DFT results

According to r²SCAN, the copper scandium tungsten oxide CuScW2O8 in P-1, triclinic has a mean on site force constant (Cu) of 160 N/m, a mean on site force constant (Sc) of 175 N/m, a mean on site force constant (W) of 754 N/m and a mean on site force constant (O) of 258 N/m.
At the r²SCAN+rVV10 level, the bismuth iodide BiI3 in P-31m, trigonal shows a mean on site force constant (Bi) of 90 N/m and a mean on site force constant (I) of 47 N/m.